DFT results

[r2SCAN+rVV10] amorphous HfO2 with 6.7 OH per nm², reaction [C4H9S]* + HfCp(OMe)3 → OMe* + [C4H9S]Hf(C5H5)(OMe)2 (HfCp(OMe)3 = (cyclopentadienyl)trimethoxohafnium) at a full inhibitor layer of butanethiol (bound by BuSH + OH* → C4H9S* + H2O; 3.3 per nm²), 1.19 nm² cell (remark: not checked against measurements; one patch of a glass that a learned potential made): overall energy change of reaction from isolated reactants to isolated products = 0.04 eV